First-principles data

Calculations on ReO3-type tungsten trioxide (+0.8% biaxial strain in the (110) plane) with PBE+rVV10L yield an energy relative to the unstrained cell of 2.182 meV/atom and a mean in-plane stress, positive in tension of 3.359 GPa.